Calculated properties

- Sr<sub>2</sub>BeO<sub>3</sub> (Cmce, no. 64): HSE06 calculated E<sub>g</sub>^dir 5.63 eV, calculated energy gap including spin-orbit interaction 5.50 eV